Formula & System & Method & Remark & Result \\
\hline
SiI$_3$OH* → SiI$_2$OH* + I* on the Si-terminated tetragonal WSi$_2$(112) surface & - & harmonic transition-state theory on rev-vdW-DF2 & this method missed its lab check on barriers & log10 of the forward rate constant in s⁻¹ at 200 °C 11.1; log10 of the forward rate constant in s⁻¹ at 300 °C 11.5; log10 of the forward rate constant in s⁻¹ at 400 °C 11.7; log10 of the backward rate constant in site⁻¹ s⁻¹ at 300 °C and unit coverages -3.5; log10 of the probability of reaction per surface impingement from the gas at 300 °C -0.2 \\
the reaction TaCp(CO)* → Ta(CO)* + (Cp)* on N-terminated ε-TaN(10-11) & - & harmonic transition-state theory on RPBE//rev-vdW-DF2 & no saddle, and the path may rise further & log10 of the forward rate constant in s⁻¹ at 200 °C -8.1; log10 of the forward rate constant in s⁻¹ at 300 °C -4.5; log10 of the forward rate constant in s⁻¹ at 400 °C -1.9; log10 of the backward rate constant in site⁻¹ s⁻¹ at 300 °C and unit coverages 13.1 \\
CH$_2$NH$_2$* → CH$_2$* + NH$_2$* on the Mo/N-terminated β-Mo$_2$N(001) surface & - & harmonic transition-state theory on rev-vdW-DF2 & this method missed its lab check on barriers; the program warned about an electronic state & log10 of the forward rate constant in s⁻¹ at 200 °C 2.1; log10 of the forward rate constant in s⁻¹ at 300 °C 4.1; log10 of the forward rate constant in s⁻¹ at 400 °C 5.5; log10 of the backward rate constant in site⁻¹ s⁻¹ at 300 °C and unit coverages -2.3 \\
reaction AlH3(N(CH3)3)* → AlH3* + N(CH3)3* on Al/Ni-terminated NiAl(110) precovered with 3.2 CH2CHCH2 per nm² & 0.94 nm² surface supercell & harmonic transition-state theory on RPBE//rev-vdW-DF2 & only an estimate, as no saddle converged; may be too fast, as any rise to the separated fragments isn't counted & log10 of the forward rate constant in s⁻¹ at 200 °C 13.0; log10 of the forward rate constant in s⁻¹ at 300 °C 13.1; log10 of the forward rate constant in s⁻¹ at 400 °C 13.1; common logarithm of the reaction probability per surface collision from the gas phase at 300 °C, layer blocking not included -4.7 \\
CH$_2$CCH$_2$(ads) → CH$_2$CCH(ads) + H(ads) on the Ir(211) surface & - & harmonic transition-state theory on RPBE//rev-vdW-DF2 & - & log10 of the forward rate constant in s⁻¹ at 200 °C 4.9; log10 of the forward rate constant in s⁻¹ at 300 °C 6.3; log10 of the forward rate constant in s⁻¹ at 400 °C 7.3; log10 of the backward rate constant in site⁻¹ s⁻¹ at 300 °C and unit coverages 3.8; log10 of the probability of reaction per surface impingement from the gas at 300 °C 0.0 \\
reaction MoH2(EtCp)2* + H* → MoH2(EtCp)* + EtCpH* on Mo(110) & EtCpH: 1-ethylcyclopentadiene & harmonic transition-state theory on rev-vdW-DF2 & this method missed its lab check on barriers; a much lower path may exist; only an estimate, as no saddle converged & log10 of the forward rate constant in s⁻¹ at 200 °C, per site at unit coverages -12.9; log10 of the forward rate constant in s⁻¹ at 300 °C, per site at unit coverages -8.3; log10 of the forward rate constant in s⁻¹ at 400 °C, per site at unit coverages -5.0; log10 of the backward rate constant in site⁻¹ s⁻¹ at 300 °C and unit coverages -4.2 \\
splitting of CHCHCCCH* into CHCHC* + CHC* on the mixed cobalt/silicon-terminated CoSi(100) surface & - & harmonic transition-state theory on rev-vdW-DF2 & this method missed its lab check on barriers & log10 of the forward rate constant in s⁻¹ at 200 °C 1.1; log10 of the forward rate constant in s⁻¹ at 300 °C 3.3; log10 of the forward rate constant in s⁻¹ at 400 °C 4.8; log10 of the backward rate constant in site⁻¹ s⁻¹ at 300 °C and unit coverages 8.7 \\
*SiCl$_2$N(C(CH$_3$)(NCH$_3$))(CH$_3$) → *Me-amd + *SiCl$_2$ on RuSi(110) (CsCl type, Ru/Si-term.) & Me-amd: N,N'-dimethylacetamidinate & harmonic transition-state theory on RPBE//rev-vdW-DF2 & - & log10 of the forward rate constant in s⁻¹ at 200 °C 7.6; log10 of the forward rate constant in s⁻¹ at 300 °C 8.5; log10 of the forward rate constant in s⁻¹ at 400 °C 9.1 \\
CH$_3$CH(CH$_3$)CH$_2$C(CH$_3$)CH$_3$(ads) → CH$_3$CH(CH$_3$)CHC(CH$_3$)CH$_3$(ads) + H(ads) on the Ru(10$\bar{1}$1) surface & - & harmonic transition-state theory on rev-vdW-DF2 & this method missed its lab check on barriers & log10 of the forward rate constant in s⁻¹ at 200 °C 13.0; log10 of the forward rate constant in s⁻¹ at 300 °C 13.1; log10 of the forward rate constant in s⁻¹ at 400 °C 13.1; log10 of the backward rate constant in site⁻¹ s⁻¹ at 300 °C and unit coverages 6.5 \\
the reaction HCO* → CH* + O* on Al-terminated γ-TiAl(110) & - & harmonic transition-state theory on r²SCAN+rVV10//rev-vdW-DF2 & the same calculation in rev-vdW-DF2 missed its lab check on barriers; the slab's lower magnetic state isn't used & log10 of the forward rate constant in s⁻¹ at 200 °C 10.7; log10 of the forward rate constant in s⁻¹ at 300 °C 11.2; log10 of the forward rate constant in s⁻¹ at 400 °C 11.5; log10 of the backward rate constant in site⁻¹ s⁻¹ at 300 °C and unit coverages -9.9 \\
the reaction Si3H8* + F* → SiH3SiH2SiH2* + HF* on Si-terminated TaSi2(10-12) & - & harmonic transition-state theory on r²SCAN+rVV10//rev-vdW-DF2 & the same calculation in rev-vdW-DF2 missed its lab check on barriers; a lower path, on which other bonds change too, may exist; only an estimate, as no saddle converged & log10 of the forward rate constant in s⁻¹ at 200 °C, per site at unit coverages -7.3; log10 of the forward rate constant in s⁻¹ at 300 °C, per site at unit coverages -3.6; log10 of the forward rate constant in s⁻¹ at 400 °C, per site at unit coverages -1.0; log10 of the backward rate constant in site⁻¹ s⁻¹ at 300 °C and unit coverages -1.0 \\
scission of CH$_2$CHCH$_2$* into CH$_2$CCH$_2$* and H* on Si-terminated MnP-type RhSi(011) (cell axes ordered b < a < c) & - & harmonic transition-state theory on rev-vdW-DF2 & this method missed its lab check on barriers & log10 of the forward rate constant in s⁻¹ at 200 °C 1.0; log10 of the forward rate constant in s⁻¹ at 300 °C 3.0; log10 of the forward rate constant in s⁻¹ at 400 °C 4.5; log10 of the backward rate constant in site⁻¹ s⁻¹ at 300 °C and unit coverages 6.6 \\
reaction Al(CH$_3$)$_3$F* + IrF$_5$* → Al(CH$_3$)$_2$F* + Ir(CH$_3$)F$_5$* on the Al/Ir-terminated IrAl(110) surface & - & harmonic transition-state theory on r²SCAN+rVV10//rev-vdW-DF2 & the same calculation in rev-vdW-DF2 missed its lab check on barriers; probably too high; only an estimate, as no saddle converged & log10 of the forward rate constant in s⁻¹ at 200 °C, per site at unit coverages -2.3; log10 of the forward rate constant in s⁻¹ at 300 °C, per site at unit coverages 0.6; log10 of the forward rate constant in s⁻¹ at 400 °C, per site at unit coverages 2.7; log10 of the backward rate constant in site⁻¹ s⁻¹ at 300 °C and unit coverages 5.3 \\
CCC* → C2* + C* on Ni/Si-terminated NiSi(111) & - & harmonic transition-state theory on RPBE//rev-vdW-DF2 & a much lower path may exist & log10 of the forward rate constant in s⁻¹ at 200 °C -7.8; log10 of the forward rate constant in s⁻¹ at 300 °C -4.0; log10 of the forward rate constant in s⁻¹ at 400 °C -1.4 \\
reaction MoF* → Mo* + F* on Si-terminated tetragonal MoSi2(112) precovered with 12.1 F per nm² & 1.24 nm² surface supercell & harmonic transition-state theory on RPBE//rev-vdW-DF2 & the surface itself rearranges; the barrier may be too high, as the path starts above the reactants' lowest state; the layer rearranges into a higher form than its reference, and a lower one may exist; may include a further rebuilding of the surface; may be too fast, as any rise to the separated fragments isn't counted & log10 of the forward rate constant in s⁻¹ at 200 °C -22.5; log10 of the forward rate constant in s⁻¹ at 300 °C -16.4; log10 of the forward rate constant in s⁻¹ at 400 °C -12.2 \\
Al(CH$_3$)ClF_ads → Al(CH$_3$)Cl_ads + F_ads on aluminum-terminated Al$_3$Ta(110) & - & harmonic transition-state theory on optB88-vdW//rev-vdW-DF2 & the same calculation in rev-vdW-DF2 missed its lab check on barriers & log10 of the forward rate constant in s⁻¹ at 200 °C 5.8; log10 of the forward rate constant in s⁻¹ at 300 °C 7.2; log10 of the forward rate constant in s⁻¹ at 400 °C 8.3; log10 of the backward rate constant in site⁻¹ s⁻¹ at 300 °C and unit coverages 13.1; log10 of the probability of reaction per surface impingement from the gas at 300 °C 0.0 \\
loss of one N atom from adsorbed CH$_2$N to the Al/Sc-terminated Al$_3$Sc(111) surface, leaving CH$_2$* and N* & - & harmonic transition-state theory on r²SCAN+rVV10//rev-vdW-DF2 & the same calculation in rev-vdW-DF2 missed its lab check on barriers & log10 of the forward rate constant in s⁻¹ at 200 °C 1.1; log10 of the forward rate constant in s⁻¹ at 300 °C 3.2; log10 of the forward rate constant in s⁻¹ at 400 °C 4.6; log10 of the backward rate constant in site⁻¹ s⁻¹ at 300 °C and unit coverages -4.4 \\
loss of one H atom from adsorbed CH$_2$NC(CH$_3$)NCH to the Al/Co-terminated CoAl(110) surface, leaving CHNC(CH$_3$)NCH* and H* & - & harmonic transition-state theory on r²SCAN+rVV10//rev-vdW-DF2 & the same calculation in rev-vdW-DF2 missed its lab check on barriers; the slab's lower magnetic state isn't used & log10 of the forward rate constant in s⁻¹ at 200 °C 12.2; log10 of the forward rate constant in s⁻¹ at 300 °C 12.4; log10 of the forward rate constant in s⁻¹ at 400 °C 12.5; log10 of the backward rate constant in site⁻¹ s⁻¹ at 300 °C and unit coverages 7.1 \\
formation of N(CH$_3$)$_2$* and SiH$_3$* from SiH$_3$N(CH$_3$)$_2$* on (021)-oriented C49-TiSi$_2$ with silicon termination (axis convention a < c < b) & - & harmonic transition-state theory on optB88-vdW//rev-vdW-DF2 & the same calculation in rev-vdW-DF2 missed its lab check on barriers; the surface itself rearranges; the barrier may be too low, as DFT didn't follow the whole path & log10 of the forward rate constant in s⁻¹ at 200 °C 7.9; log10 of the forward rate constant in s⁻¹ at 300 °C 8.9; log10 of the forward rate constant in s⁻¹ at 400 °C 9.6; log10 of the backward rate constant in site⁻¹ s⁻¹ at 300 °C and unit coverages 2.4; log10 of the probability of reaction per surface impingement from the gas at 300 °C -0.5 \\
SiCl$_3$CH$_2$CHCH$_2$(ads) → SiCl$_2$CH$_2$CHCH$_2$(ads) + Cl(ads) on Si-terminated PtSi(011) (axes b < a < c) & - & harmonic transition-state theory on rev-vdW-DF2 & this method missed its lab check on barriers & log10 of the forward rate constant in s⁻¹ at 200 °C 3.3; log10 of the forward rate constant in s⁻¹ at 300 °C 5.0; log10 of the forward rate constant in s⁻¹ at 400 °C 6.2; log10 of the backward rate constant in site⁻¹ s⁻¹ at 300 °C and unit coverages -4.1; log10 of the probability of reaction per surface impingement from the gas at 300 °C -0.1 \\
loss of one H atom from adsorbed CH$_3$CH to the N/Ti-terminated TiN(100) surface, leaving CH$_3$C* and H* & - & harmonic transition-state theory on r²SCAN+rVV10//rev-vdW-DF2 & the same calculation in rev-vdW-DF2 missed its lab check on barriers & log10 of the forward rate constant in s⁻¹ at 200 °C 3.8; log10 of the forward rate constant in s⁻¹ at 300 °C 5.5; log10 of the forward rate constant in s⁻¹ at 400 °C 6.7; log10 of the backward rate constant in site⁻¹ s⁻¹ at 300 °C and unit coverages 9.7 \\
the reaction CH3C(CH)N* + O* → CH3C(C)N* + OH* on Co(0001) & - & harmonic transition-state theory on optB88-vdW//rev-vdW-DF2 & the same calculation in rev-vdW-DF2 missed its lab check on barriers & log10 of the forward rate constant in s⁻¹ at 200 °C, per site at unit coverages 0.7; log10 of the forward rate constant in s⁻¹ at 300 °C, per site at unit coverages 2.9; log10 of the forward rate constant in s⁻¹ at 400 °C, per site at unit coverages 4.4; log10 of the backward rate constant in site⁻¹ s⁻¹ at 300 °C and unit coverages 6.1 \\
reaction Ni(dmap)2* → Ni(CH3N(CH2)CH2CH(CH3)O)(dmap)* + H* on Ni(111) & dmap: 1-dimethylamino-2-propoxide & harmonic transition-state theory on rev-vdW-DF2 & this method missed its lab check on barriers & log10 of the forward rate constant in s⁻¹ at 200 °C 5.6; log10 of the forward rate constant in s⁻¹ at 300 °C 6.8; log10 of the forward rate constant in s⁻¹ at 400 °C 7.7; log10 of the backward rate constant in site⁻¹ s⁻¹ at 300 °C and unit coverages 2.7; log10 of the probability of reaction per surface impingement from the gas at 300 °C 0.0 \\
elementary step CpH* → (Cp)* + H* on the Al termination of RuAl(100) & - & harmonic transition-state theory on r²SCAN+rVV10//rev-vdW-DF2 & the same calculation in rev-vdW-DF2 missed its lab check on barriers & log10 of the forward rate constant in s⁻¹ at 200 °C 5.1; log10 of the forward rate constant in s⁻¹ at 300 °C 6.6; log10 of the forward rate constant in s⁻¹ at 400 °C 7.7; log10 of the backward rate constant in site⁻¹ s⁻¹ at 300 °C and unit coverages 5.1; log10 of the probability of reaction per surface impingement from the gas at 300 °C -0.1 \\
surface decomposition of AlI$_4$* to AlI$_3$* + I* on the Al termination of θ-CuAl$_2$(001) & - & harmonic transition-state theory on r²SCAN+rVV10//rev-vdW-DF2 & the same calculation in rev-vdW-DF2 missed its lab check on barriers; an adsorbate has partly split & log10 of the forward rate constant in s⁻¹ at 200 °C 10.9; log10 of the forward rate constant in s⁻¹ at 300 °C 11.1; log10 of the forward rate constant in s⁻¹ at 400 °C 11.2 \\
the reaction CCC* → C2* + C* on Al-terminated Al3Ti(110) & - & harmonic transition-state theory on r²SCAN+rVV10//rev-vdW-DF2 & the same calculation in rev-vdW-DF2 missed its lab check on barriers; the surface itself rearranges; the barrier may be too low, as DFT didn't follow the whole path & log10 of the forward rate constant in s⁻¹ at 200 °C -14.0; log10 of the forward rate constant in s⁻¹ at 300 °C -9.2; log10 of the forward rate constant in s⁻¹ at 400 °C -5.9; log10 of the backward rate constant in site⁻¹ s⁻¹ at 300 °C and unit coverages 5.1 \\
the reaction AlClI* → AlI* + Cl* on Al/Rh-terminated RhAl(110) & - & harmonic transition-state theory on r²SCAN+rVV10//rev-vdW-DF2 & the same calculation in rev-vdW-DF2 missed its lab check on barriers; a pose with a barely broken bond is lower; a lower path, on which other bonds change too, may exist & log10 of the forward rate constant in s⁻¹ at 200 °C 6.3; log10 of the forward rate constant in s⁻¹ at 300 °C 7.3; log10 of the forward rate constant in s⁻¹ at 400 °C 8.1 \\
the reaction WCl6* + Si* → WCl5* + SiCl* on W(110) & - & harmonic transition-state theory on RPBE//rev-vdW-DF2 & the path may rise further; only an estimate, as no saddle converged & log10 of the forward rate constant in s⁻¹ at 200 °C, per site at unit coverages 8.0; log10 of the forward rate constant in s⁻¹ at 300 °C, per site at unit coverages 8.7; log10 of the forward rate constant in s⁻¹ at 400 °C, per site at unit coverages 9.2; log10 of the backward rate constant in site⁻¹ s⁻¹ at 300 °C and unit coverages -16.2 \\
SiH$_2$CH$_3$* decomposition to CH$_3$* + SiH$_2$* on an Si-terminated IrSi(011) slab with axes labelled so that b < a < c & - & harmonic transition-state theory on rev-vdW-DF2 & this method missed its lab check on barriers & log10 of the forward rate constant in s⁻¹ at 200 °C 3.9; log10 of the forward rate constant in s⁻¹ at 300 °C 5.4; log10 of the forward rate constant in s⁻¹ at 400 °C 6.5; log10 of the backward rate constant in site⁻¹ s⁻¹ at 300 °C and unit coverages 2.9 \\
dissociation of adsorbed N$_2$ into 2 adsorbed N atoms on Rh(111) & - & harmonic transition-state theory on optB88-vdW//rev-vdW-DF2 & the same calculation in rev-vdW-DF2 missed its lab check on barriers & log10 of the forward rate constant in s⁻¹ at 200 °C -12.0; log10 of the forward rate constant in s⁻¹ at 300 °C -7.9; log10 of the forward rate constant in s⁻¹ at 400 °C -4.9; log10 of the backward rate constant in site⁻¹ s⁻¹ at 300 °C and unit coverages -8.2; log10 of the probability of reaction per surface impingement from the gas at 300 °C -18.0 \\
CH$_3$C(CH$_3$)NCCH$_2$_ads → CH$_3$C(CH$_2$)NCCH$_2$_ads + H_ads on silicon-terminated NiSi$_2$(111) & - & harmonic transition-state theory on r²SCAN+rVV10//rev-vdW-DF2 & the same calculation in rev-vdW-DF2 missed its lab check on barriers & log10 of the forward rate constant in s⁻¹ at 200 °C 4.5; log10 of the forward rate constant in s⁻¹ at 300 °C 5.8; log10 of the forward rate constant in s⁻¹ at 400 °C 6.7; log10 of the backward rate constant in site⁻¹ s⁻¹ at 300 °C and unit coverages 5.4 \\
reaction AlH(acac)* → Al(acac)* + H* on Cu(111) & acac: acetylacetonate & harmonic transition-state theory on r²SCAN+rVV10//rev-vdW-DF2 & the same calculation in rev-vdW-DF2 missed its lab check on barriers & log10 of the forward rate constant in s⁻¹ at 200 °C 10.8; log10 of the forward rate constant in s⁻¹ at 300 °C 11.2; log10 of the forward rate constant in s⁻¹ at 400 °C 11.5; log10 of the backward rate constant in site⁻¹ s⁻¹ at 300 °C and unit coverages 10.7 \\